Calculated properties

Calculations on Ag on Mo's site in 3R-MoS2 (R3m) with DD-RSH-CAM yield a highest stable charge q of 0.00 e.